We ran PBEsol ΔSCF on r²SCAN+rVV10 geometries on an N atom (in C12H35HfN4; bonded to H, 2 C and Hf; donating an H bond to O; one of 3 alike) of reacted Hf(NEtMe)4 (turned into C12H35HfN4 (with H3 from the slab, on O)) on O-terminated TiN(111) (1 ML of O on the sites of the next N layer, with H on one third of the O atoms) (coverage 0.62 per nm²) (remark: its lab check passed, but had no case like this; an idealized termination; other products may be lower; the hole is probably overscreened in this small cell) and found that its N 1s BE (vs. E_F, one-point calibration to experiment) is 400.85 eV and its XPS chemical shift of N 1s from the substrate component is 3.42 eV. When Zn2SnO4 (P4122) with Hf on 6.25% of the Zn sites (1.5×10²¹ cm⁻³) (periodic array of neutral dopants, site beside 6 O, at the undoped r2SCAN lattice, site symmetry 2, no spin-orbit coupling) is calculated with LAK on r²SCAN geometries (remark: the same calculation in HSE06 missed its lab check; another form is close in energy, and other methods may prefer it), the E_F − E_VBM is 4.101 eV, the optical band gap widening is 1.838 eV, the electron optical effective mass is 0.617 m_e and the bare free-carrier plasmon energy is 2.63 eV. When an O atom (bonded to 4 Zn; 3.14 Å from the defect) at an O vacancy with one H 4.2 Å away (charge -1; as H on metal; the missing O was bonded to 4 Zn; the metals nearest to the vacant site are Zn at 1.5 Å, Zn at 1.7 Å, In at 2.1 Å, Zn at 2.7 Å and Zn at 3.3 Å) in amorphous In-Ga-Zn oxide (In:Ga:Zn = 1:1:4) is calculated with r²SCAN (remark: not checked against measurements; a learned potential made the glass; it may ionize in a larger cell; metals trap two of the electrons, and in HSE06 such forms are almost never as stable as charge +1; without the cell's charged background, about 0.2 eV higher per unit of positive charge; with the core hole its sign may differ), the initial-state O 1s core-level binding energy shift relative to the O average in the defect-free film is 0.09 eV and the defect-induced initial-state shift in the O 1s binding energy of the same atom is -0.01 eV. We ran HSE on interstitial Ga in zinc-blende GaAs (F-43m) (in its lowest form at each charge) and found that its variation in defect formation energy with Fermi level at the top of the valence band, charge state +1, isotropic volume change of -1.5% is 144 meV, its variation in defect formation energy with Fermi level at the top of the valence band, charge state +1, isotropic volume change of +1.5% is -138 meV, its strain-induced shift in formation energy under -2% in-plane biaxial strain on (001), q = +1, E_F = E_VBM is 304 meV, its strain-induced shift in formation energy under +2% in-plane biaxial strain on (001), q = +1, E_F = E_VBM is -71 meV, its ΔE_f (q = +1, E_F = E_VBM) at -1% strain under uniaxial stress along [110] is 112 meV and its ΔE_f (q = +1, E_F = E_VBM) at +1% strain under uniaxial stress along [110] is -20 meV. When the reaction Si-O + HCl → Si-Cl + H-O of one molecule with one Si-O bond in a-SiO2 (normal density, bond-switching model) (at one 1.61 Å bond picked as typical, with the attacked Si bonded to 4 O, and the leaving O to 2 Si at an angle of 146° to the bond) is calculated with r²SCAN on r²SCAN+rVV10 geometries (remark: not checked against measurements; the glass is a bond-switching model), the pre-reactive complex energy relative to the separated reactants (free molecule and empty glass) is 0.97 eV. We ran LAK on r²SCAN geometries on an O atom (bonded to 1 Ga and 2 Zn at 1.81 to 1.95 Å) in a-Ga-Zn-O (cation ratio Ga:Zn = 2:1) (defect-free, quenched sample 7) (remark: such values missed their lab check; a learned potential made the glass; the sign means little, as η is near 1) and found that its ¹⁷O NMR quadrupolar coupling parameter C_Q is -3.72 MHz. We ran r²SCAN+rVV10//rev-vdW-DF2 on the sublimation Al2(NHtBu)2(NMe2)4(s) → Al2(NHtBu)2(NMe2)4(g) (molecular crystal, space group P21/c, 2 formula units per primitive cell) (remark: the same calculation in rev-vdW-DF2 missed its lab check on differences between like compounds) and found that its ΔH_sub(298 K) is 138.5 kJ mol⁻¹. When a bilayer of GaSe-type GaInS2 (S-Ga-In-S from the bottom) in AbbA BccB stacking (sites lettered from the bottom, anions in capitals) is calculated with rev-vdW-DF2 with spin-orbit coupling (remark: not checked against measurements), the valence band edge vs. the vacuum level above the top surface (at 0.21 of the way along Γ→K) is -6.535 eV, the share of the VBM partial charge density in layer 1 from the bottom is 30 %, the share of the VBM partial charge density in layer 2 from the bottom is 70 %, the E_CBM(Γ) − E_vac (top side) is -5.210 eV, the share of the CBM partial charge density in layer 1 from the bottom is 75 % and the share of the CBM partial charge density in layer 2 from the bottom is 25 %. When the CH3O adlayer on the Al-terminated Ni2Al3(10-11) surface (1.21 nm² cell) is calculated with rev-vdW-DF2 (remark: not checked against measurements; the surface itself rearranges; may be far too high, as forms that rebuild the surface were set aside), the adlayer formation energy per adsorbate at 11.6 nm⁻², from CH4(g), H2O(g) and H2(g) is -0.03 eV. We ran TASK on r²SCAN geometries on BAs (F-43m) with O on 1.56% of the As sites (5.7×10²⁰ cm⁻³) (periodic array of neutral dopants, at the undoped r2SCAN lattice, site symmetry mm2, no spin-orbit coupling) (remark: not checked against measurements; another form is close in energy, and other methods may prefer it) and found that its calculated VBM-referenced mean energy of the in-gap impurity band (IB) for minority spin is 1.47 eV, its calculated minority-spin in-gap impurity band minimum (energy above the VBM) is 1.22 eV, its calculated upper limit of the minority-spin band of impurity gap states above the valence-band maximum (VBM) is 1.60 eV, its minority-spin in-gap impurity band filling is 0.0 %, its weight of the minority-spin in-gap impurity states on the O site is 4 % and its in-gap IB weight on the NN atoms of O (minority spin, ↓) is 36 %. When Co-for-Si substitution at the (112)[1-10] symmetric tilt grain boundary in WSi2 with the C11b structure (one solute atom per 0.82 nm²) is calculated with RPBE (remark: not checked against measurements; the solute relaxes over 1 Å off that site), the E_seg at the most stable segregation site, relative to a substitutional site in bulk WSi2 (negative if bound) is -1.16 eV. When the reaction O-H* + Zr(NMe2)4 → O-Zr(NMe2)3* + HNMe2 (first ligand exchange) on monoclinic ZrO2(-111) with a hydroxylated surface: terminal OH 2.3 nm⁻², bridging OH 2.3 nm⁻², H2O 2.3 nm⁻² (1.33 nm² cell) is calculated with r²SCAN+rVV10 (remark: other bonds change too), the product-state bond length of the newly formed Zr–O bond is 2.11 Å.